Simulation summary

Calculations on interstitial H near the interface of amorphous Al2O3 on bixbyite In2O3(001) (2.1 Å into the bixbyite In2O3 from interface 1, bonded to 1 O at charge +1, bonded to 1 In at charge -1) with HSE06 (remark: one site in one model) yield a net spin moment (charge state -1) of 0.00 μB, a length of the H atom's shortest bond, to In (charge state -1) of 1.878 Å and an intrinsic atomic orbital (IAO) charge of the H atom (charge state -1) of -0.25 e.
Calculations on a Ga dangling bond (backed by three N) with Ge in place of the Ga near the interface of HfO2 on GaN(0001) (Ga-face GaN(0001)/HfO2, interface no. 1, 0.7 Å on the GaN side) with HSE06 (remark: one site in one model) yield a net spin moment (charge state 0) of 0.00 μB, a length of the Ge atom's shortest bond, to N (charge state 0) of 2.039 Å and an intrinsic atomic orbital (IAO) charge of the Ge atom (charge state 0) of 0.64 e.
Calculations on near-interface oxygen vacancy in a-La2O3/a-SiO2 (layer: amorphous La2O3, distance from interface 2: 4.0 Å, bonded atoms: 4 La) with HSE06 (remark: one site in one model) yield a net spin moment (charge state -2) of 2 μB, a shortest distance across the vacancy, La-La (charge state -2) of 3.75 Å and a largest Hirshfeld spin of one atom, on La (charge state -2) of 0.36 μB.
With HSE06, we obtain for Al-on-Si substitution near the SiO2/polar Al0.25Ga0.75N interfaces (amorphous SiO2 on Al0.25Ga0.75N(0001) (metal polarity), interface 1, 1.7 Å into the SiO2, O coordination 4) (remark: one site in one model) a net spin moment (charge state 0) of 1 μB, a length of the Al atom's shortest bond, to O (charge state 0) of 1.696 Å, an intrinsic atomic orbital (IAO) charge of the Al atom (charge state 0) of 1.39 e and a largest Hirshfeld spin of one atom, on O (charge state 0) of 0.61 μB.
With HSE06, we obtain for a Si vacancy near the nitrided SiO2/4H-SiC interfaces on both polar faces (3.8 Å into the 4H-SiC from interface 2, the C face, (000-1), of 4H-SiC against nitrided SiO2, at a site bonded to 4 C) (remark: one site in one model) a net spin moment (charge state -2) of 2 μB, a shortest distance across the vacancy, C-C (charge state -2) of 3.36 Å and a largest Hirshfeld spin of one atom, on C (charge state -2) of 0.57 μB.
Calculations on indium substituting for hafnium near the interface of amorphous HfO2 on amorphous In3GaZn2O8 (layer: amorphous HfO2, distance from interface 2: 0.7 Å, bonded atoms: 8 O) with HSE06 (remark: one site in one model) yield a net spin moment (charge state 0) of 1 μB, a length of the In atom's shortest bond, to O (charge state 0) of 2.087 Å, an intrinsic atomic orbital (IAO) charge of the In atom (charge state 0) of 1.16 e and a largest Hirshfeld spin of one atom, on O (charge state 0) of 0.71 μB.
With HSE06, we obtain for the Si-site vacancy in the interface region of Al2O3 on a 4H-SiC(0001) substrate (4H-SiC (0001) (Si face) against Al2O3, interface 1, 0.8 Å deep on the 4H-SiC side, C_3O_1 site) (remark: one site in one model; the defect moves or rebonds away from this site) a net spin moment (charge state -4) of 0.00 μB and a shortest distance across the vacancy, O-C (charge state -4) of 2.95 Å.
Calculations on oxygen vacancy with incorporated nitrogen near the interface between amorphous Al2O3 and the amorphous InGa3Zn2O8 beneath it (0.3 angstroms inside the InGa3Zn2O8 (amorphous) from interface 1) with HSE06 (remark: one site in one model; the passivant doesn't stay bonded at the defect; its depth differs with its charge) yield a net spin moment (charge state +5) of 0.00 μB, a length of the N atom's shortest bond, to O (charge state +5) of 1.080 Å and an intrinsic atomic orbital (IAO) charge of the N atom (charge state +5) of 0.40 e.
Calculations on a V_O carrying 2 extra H atoms near the amorphous SiO2/orthorhombic HfO2(100) interface (in o-HfO2, 0.7 Å away from interface 1) with HSE06 (remark: one site in one model) yield a net spin moment (charge state -2) of 0.00 μB.
Calculations on a germanium monovacancy near the interface of SiO2 with the (001) face of germanium (Δz = 3.4 Å into Ge from interface 1, site with coordination 4 (all Ge)) with HSE06 (remark: one site in one model) yield a net spin moment (charge state -3) of 1 μB, a shortest distance across the vacancy, Ge-Ge (charge state -3) of 3.20 Å and a largest Hirshfeld spin of one atom, on Ge (charge state -3) of 0.16 μB.
With HSE06, we obtain for an O dangling bond (backed by one Ge) with added H near the interface of GeO2 on Ge(110) (1.6 angstroms inside the GeO2 (amorphous) from interface 1) (remark: one site in one model) a net spin moment (charge state 0) of 0.00 μB.
With HSE06, we obtain for Co on Mo's site beside a vacancy of Te in free-standing monolayer 2H-MoTe2 (remark: may be a broken-symmetry spin state; such sites, shapes and spins missed their lab check) a net spin moment (charge +2) of 1 μB, a net spin moment (charge 0) of 3 μB, a net spin moment (charge -1) of 2 μB and a net spin moment (charge -2) of 1 μB.
With HSE06, we obtain for oxygen vacancy with incorporated nitrogen near the interface between amorphous HfO2 and the amorphous Al2O3 beneath it (0.1 angstroms inside the Al2O3 (amorphous) from interface 1) (remark: one site in one model) a net spin moment (charge state +4) of 1 μB, a length of the N atom's shortest bond, to O (charge state +4) of 1.289 Å, an intrinsic atomic orbital (IAO) charge of the N atom (charge state +4) of 0.10 e and a largest Hirshfeld spin of one atom, on N (charge state +4) of 0.49 μB.
With HSE06, we obtain for an O vacancy decorated with 2 H near the interface of Al2O3 on an Ga-terminated GaAs(001) substrate (0.1 Å into the amorphous Al2O3 from interface 1, the upper cation-terminated (001) face of GaAs against Al2O3) (remark: one site in one model; the passivant doesn't stay bonded at the defect) a net spin moment (charge state +4) of 0.00 μB.
Calculations on near-interfacial O_i defect in an a-Al2O3/a-InGaZnO4 stack (0.5 Å inward from interface 2 in amorphous InGaZnO4, bonded to 1 O + 1 Zn at q = +2 and to 1 Al + 2 In + 1 Zn at q = -2) with HSE06 (remark: one site in one model) yield a net spin moment (charge state 0) of 0.00 μB, a length of the O atom's shortest bond, to O (charge state 0) of 1.456 Å and an intrinsic atomic orbital (IAO) charge of the O atom (charge state 0) of -0.43 e.
With HSE06, we obtain for near-interfacial C_i defect in an a-Al2O3/a-InGaZn4O7 stack (1.8 Å into amorphous InGaZn4O7 from interface 1, bonded to 3 O at charge +4 and to 1 O + 2 Zn at charge 0) (remark: one site in one model) a net spin moment (charge state 0) of 0.00 μB, a length of the C atom's shortest bond, to O (charge state 0) of 1.279 Å and an intrinsic atomic orbital (IAO) charge of the C atom (charge state 0) of -0.60 e.